DFT results

* ordered GaSe$_{0.75}$S$_{0.25}$ (Pmc2$_{1}$, No. 26), neutral Ga vacancy (site 2 of 4), 32-atom cell, from the pure elements: GAM (remark: doubtful: it includes the strain energy of another functional's geometry) formation energy 1.8 eV
* Al$_{7}$P$_{3}$As$_{4}$ (P1, No. 1), neutral As-on-P antisite (site 3 of 3), 28-atom cell, from the pure elements: revTPSS (remark: doubtful: it includes the strain energy of another functional's geometry) formation energy 0.3 eV
* Ag$_{4}$Sr (I4/mmm, No. 139), neutral Ag vacancy (8-fold site), 25-atom cell, Ag-rich: DFT-PBEsol formation energy 0.5 eV
* potassium tetraiodoaurate(III) (KAuI$_{4}$) (P2$_{1}$/c, No. 14), neutral K vacancy, 24-atom cell, from the pure elements: r²SCAN-L (remark: doubtful: it includes the strain energy of another functional's geometry) formation energy 4.0 eV
* Al$_{8}$PAs$_{5}$Sb$_{2}$ (Cm, No. 8), neutral Al vacancy (site 3 of 8), 32-atom cell, from the pure elements: DFT-HSE06 (remark: doubtful: it includes the strain energy of another functional's geometry) formation energy 4.7 eV
* WNbTa$_{2}$C$_{2}$ (P3m1, No. 156), neutral Ta vacancy (site 1 of 2), 24-atom cell, from the pure elements: DFT-r2SCAN formation energy 5.2 eV
* Ga$_{6}$In$_{2}$N$_{7}$As (P3m1, No. 156), neutral N vacancy (site 4 of 7), 48-atom cell, from the pure elements: PET-OMat-S+D3(BJ) (machine-learned potential) formation energy 2.7 eV
* Mo$_{3}$S$_{5}$Te, neutral Mo vacancy (next to 5 S and 1 Te) in a sheet, 27-atom cell, from the pure elements: DFT-HSE06 (remark: doubtful: it includes the strain energy of another functional's geometry) formation energy 7.2 eV